compound; symmetry; system; functional; remark; result
4H-SiC; P63mc; Pt on Si's site, 4H polytype, charge -1, spin 3/2, on the hexagonal site of Si, about C3v symmetry, nucleus: Si with 4 C at 1.84 to 1.90 Å, 3.09 Å from the atom with the most spin, mean of 6 alike; PBEsol on HSE06 geometries; -; Voronoi spin population of the atom 0.036 electrons
solid Fe(C20H28) (C20H28 has SMILES CC(C)(C)C([c-]1cccc1)C([c-]1cccc1)C(C)(C)C); -; molecular crystal, space group Pbca, 8 formula units per primitive cell; rev-vdW-DF2; "this method missed its lab check on differences between like compounds; this functional's sublimation energies depend on the pseudopotentials"; "E_sub (no ZPE or thermal corrections) 123.9 kJ/mol; ΔH_sub(298 K) estimated as ΔE_static − 2RT 119.0 kJ/mol; cohesive energy of the crystal relative to unrelaxed molecules 125.8 kJ/mol; energy of the gas-phase optimised molecule relative to the isolated molecule in its crystal conformation -1.8 kJ/mol"
gaseous [GaBr3]2; -; name: gallium tribromide dimer; binary-encounter-Bethe (BEB) theory on G0W0 levels//ωB97X-D3(BJ); not checked against measurements; "total EI cross section (100 eV) 27.7 Å²; total EI cross section (200 eV) 21.4 Å²; total EI cross section (500 eV) 12.6 Å²; total EI cross section (1000 eV) 7.71 Å²"
three-pulse ALD cycle of NiCp(NO) then O₂ then H₂ depositing Ni thermally on Ni(111); -; doses: 10 Pa for 2 s then 100 Pa for 10 s then 100 Pa for 10 s, with 5 s purges; a mean-field microkinetic model on r2SCAN+rVV10//rev-vdW-DF2 (worse than guessing on published processes); "this model missed its lab check; the model has no sink for the precursor's carbon, so any that stays limits growth; the window has gaps"; lowest deposition temperature within the ALD window, scanned from 50 to 400 °C 125 °C
interstitial H near the interface of SiO2 on Si(111); -; 0.8 Å into the amorphous SiO2 from interface 2, bonded to 1 O at charge +1, bonded to 1 Si at charge -1; HSE06; one site in one model; "total spin moment in charge state +1 0.00 μ_B; nearest-neighbour distance of the H atom (H–O), q = +1 0.973 Å; IAO charge of the H atom, charge state +1 0.44 e"
aqueous cleavage of the Si-Si bond of Si(OH)-Si at a corner of a ten-atom cage cut from silicon and capped with H, as on a (111) face (a cluster model of silicon) by acid hydrolysis with H3O⁺; -; 3 additional explicit water molecules, 1 M etchant, direct pathway without adduct formation; ωB97M-V/C-PCM//B3LYP-D4; "this method missed its lab check; probably too high, as the hydronium must stay beside the bond"; "G(reactant complex) − G(separated reactants) at 25 °C 33.7 kJ/mol; ΔGTS vs. isolated reactants (Si–O formation + Si–Si scission + 3 H transfers, T = 25 °C) 176.5 kJ/mol; G_rel of the product complex (25 °C, reference: infinitely separated reactants) -27.2 kJ/mol"
TS for inward diffusion of O at Ti(0001); -; O coverage 1.9 atoms/nm², between the most stable surface site and the most stable subsurface site up to 2.15 Å deep; rev-vdW-DF2; magnetic, but relaxed without spin; "largest atomic displacement in the host lattice 0.53 Å; energy cost of distorting the host lattice 0.62 eV"
protonolysis reaction IrF₆(g) + CH₃CH₂OH(g) → Ir(CH₃CH₂O)F₅(g) + HF(g); -; -; PBE0-D3(BJ)//ωB97X-D3(BJ); "the same calculation in ωB97M-V missed its lab check on activation energies; strong spin-orbit coupling is left out"; ΔH‡ for the quartet channel at T = 298 K referenced to the isolated reactants 95.5 kJ/mol
β-Ga₂O₃; -; point defect Na_Ga, Ga site with 6 O ligands, mean bond length 2.00 Å, net spin moment 2 μB when the charge is +2 and 1 μB when it is +1; r2SCAN; "one charge would lose its carrier to a band; such energies were too low in their lab check"; vertical emission energy for radiative capture of an electron by the defect in charge state +2 2.43 eV
a-GeO₂; -; one triplet O2 molecule, at one cell's bottleneck, in a ring of 11 Ge and 11 O atoms, centred 1.84 Å from the nearest atom of the undisturbed glass, closest contact O to O 2.43 Å; rev-vdW-DF2 on r2SCAN+rVV10 geometries; "not checked against measurements; a learned potential made the glass; the search can miss sites where the gas takes an electron or reacts; the barrier is only a lower bound for its path"; "energy barrier for permeation from the gas phase to the highest saddle point on the most favourable path through the glass 1.25 eV; ETS − E_min for diffusion (TS: highest point of the easiest path through the glass, min: lowest-energy site) 1.46 eV"
amorphous oxide with a metal composition of In:Ga:Zn = 3:1:2; -; "Zn atom (bonded to 4 O; 2.91 Å from the defect) at interstitial H (charge -1; as a hydroxyl; nearest metals Zn at 2.6 Å, In at 2.8 Å, Ga at 2.8 Å, In at 2.8 Å and Zn at 2.9 Å)"; r2SCAN; "not checked against measurements; a learned potential made the glass; it may ionize in a larger cell; metals trap two of the electrons, and in HSE06 such forms are almost never as stable as charge +1; without the cell's charged background, about 0.2 eV higher per unit of positive charge; with the core hole its sign may differ"; "initial-state Zn 1s core-level shift (CLS) from the mean Zn binding energy in the defect-free film -0.12 eV; initial-state ΔBE(Zn 1s) vs. the same atom without the defect 0.08 eV"
wurtzite InN; -; point defect B_In, +1 charge state with 1 unpaired electron, B relaxed away from the lattice site, without free-carrier scattering, 1e20 defects per cm³, orientationally averaged; HSE06 (partly with r2SCAN force constants) + T-matrix and Boltzmann transport; "the same calculation in r2SCAN missed its lab check on dopants that give free carriers; the defect's scattering is probably a little low; leaves out scattering by the defect's spin or reorientation; from a small supercell, whose images affect the defect strongly"; "lattice thermal conductivity (T = 300 K, boundary mean free path Λb = 20 nm) 8.87 W/(m·K); lattice thermal conductivity (T = 300 K, boundary mean free path Λb = 100 nm) 17.1 W/(m·K); lattice thermal conductivity (T = 300 K, boundary mean free path Λb = 1000 nm) 30.3 W/(m·K)"